DFT results

Calculations on the (100) surface of Ba4As3 [I-43d] with r2SCAN+rVV10 yield a γ$_{surf}$ of 0.45 J/m^2.
Calculations on the (001) surface of Mn7ZnN2 [P4/mmm] with r2SCAN+rVV10 yield a γ$_{surf}$ of 1.61 J/m^2.
With r2SCAN+D4, we obtain for the (100) surface of Te [Pm-3m] a γ$_{surf}$ of 0.29 J/m^2.
Calculations on a (1 1 2) slab of tetragonal BiIn$_3$Te$_2$ [I4/mmm] with r2SCAN+rVV10 yield a γ$_{surf}$ of 0.49 J/m^2.
Calculations on a (0 0 1) slab of tetragonal LaPdSb$_2$ [P4/nmm] with r2SCAN+rVV10 yield a γ$_{surf}$ of 1.08 J/m^2.
With r2SCAN+rVV10, we obtain for a (01$\bar{1}$2) slab of trigonal Cs$_3$Bi$_2$I$_6$Br$_3$ [P$\bar{3}$m1] a γ$_{surf}$ of 0.19 J/m^2.
Calculations on the (105) surface of YRh2Si2 [I4/mmm] with DFT-r2SCAN yield a γ$_{surf}$ of 1.80 J/m^2.
Calculations on a (1 1 $\bar{1}$) slab of monoclinic Ge$_2$IrSi$_{21}$O$_{48}$ [C2] with DFT-r2SCAN yield a γ$_{surf}$ of 1.45 J/m^2.
Calculations on the (101) surface of NaAu2Si [Pnma] with DFT-r2SCAN yield a γ$_{surf}$ of 0.49 J/m^2.
Calculations on the (120) surface of PbZrO3 [I4/m] with DFT-r2SCAN yield a γ$_{surf}$ of 0.38 J/m^2.
Calculations on the (2-1-13) surface of MnCo3Si4 [R3] with DFT-r2SCAN yield a γ$_{surf}$ of 2.07 J/m^2.
Calculations on the (20-21) surface of ZnHfN2 [P3m1] with DFT-r2SCAN yield a γ$_{surf}$ of 1.77 J/m^2.
Calculations on a (1 0 3) slab of tetragonal TiBe$_8$Sn$_7$As$_{16}$ [I$\bar{4}$] with DFT-r2SCAN (remark: may be polar) yield a γ$_{surf}$ of 0.91 J/m^2.
Calculations on a (1 0 0) slab of cubic Laves phase CaPt$_2$ with r2SCAN+rVV10 yield a γ$_{surf}$ of 1.65 J/m^2.
With r2SCAN+rVV10, we obtain for a (20$\bar{2}$1) slab of trigonal Na$_3$MoCl$_6$ [P$\bar{3}$1c] a γ$_{surf}$ of 0.30 J/m^2.
Calculations on the (221) surface of Heusler Cu2HfAl [Fm-3m] with DFT-r2SCAN yield a γ$_{surf}$ of 2.02 J/m^2.
Calculations on a (10$\bar{1}$4) slab of rhombohedral LiSr$_3$RuO$_6$ [R$\bar{3}$c] with DFT-r2SCAN yield a γ$_{surf}$ of 1.19 J/m^2.
With DFT-r2SCAN, we obtain for a (1 0 1) slab of tetragonal TiPd$_5$Si [P4/mmm] a γ$_{surf}$ of 1.77 J/m^2.
Calculations on a (0 1 0) slab of monoclinic Sc$_4$V$_{23}$PtGe$_{24}$ [C2] with DFT-r2SCAN yield a γ$_{surf}$ of 1.62 J/m^2.
With r2SCAN+rVV10, we obtain for a (0 1 0) slab of monoclinic ordered Bi$_2$Te$_{2.5}$S$_{0.5}$ [Cm] a γ$_{surf}$ of 0.57 J/m^2.
With DFT-r2SCAN, we obtain for a (1 1 0) slab of monoclinic Cu$_2$HgSnSe$_2$S$_2$ [C2] a γ$_{surf}$ of 0.40 J/m^2.
Calculations on a (3 2 1) slab of sodalite-type Ca$_4$Al$_6$O$_{13}$ with DFT-r2SCAN (remark: may be polar) yield a γ$_{surf}$ of 1.50 J/m^2.
With DFT-r2SCAN, we obtain for a (0001) slab of rhombohedral KCeS$_2$ [R$\bar{3}$m] a γ$_{surf}$ of 0.51 J/m^2.
Calculations on a (1 1 2) slab of tetragonal Ca$_5$Au$_3$ [I4/mcm] with DFT-r2SCAN yield a γ$_{surf}$ of 0.65 J/m^2.
Calculations on the (321) surface of SrMg [Pm-3m] with r2SCAN+rVV10 yield a γ$_{surf}$ of 0.65 J/m^2.
Calculations on a (1 0 3) slab of orthorhombic KInSb$_4$ [Pnma] with r2SCAN+rVV10 yield a γ$_{surf}$ of 0.55 J/m^2.
Calculations on a (0 0 1) slab of tetragonal YBi$_2$O$_4$Cl [P4/mmm] with DFT-r2SCAN (remark: may be polar) yield a γ$_{surf}$ of 1.05 J/m^2.
Calculations on a (2 1 1) slab of cubic CaIn [Pm$\bar{3}$m] with DFT-r2SCAN yield a γ$_{surf}$ of 0.74 J/m^2.
Calculations on the (10-11) surface of Y7AlCr8Te8O48 [P-1] with r2SCAN+U (remark: may be polar) yield a γ$_{surf}$ of 1.24 J/m^2.
Calculations on a (1 1 0) slab of cubic Tm$_4$Rh$_7$Ge$_6$ [Im$\bar{3}$m] with DFT-r2SCAN yield a γ$_{surf}$ of 1.78 J/m^2.
With DFT-r2SCAN, we obtain for a (1 3 1) slab of orthorhombic Zr$_4$SiC$_2$ [Cmcm] a γ$_{surf}$ of 2.00 J/m^2.
With DFT-r2SCAN, we obtain for a (1 0 0) slab of orthorhombic MgZn$_2$O$_3$ [Cmc2$_1$] a γ$_{surf}$ of 1.19 J/m^2.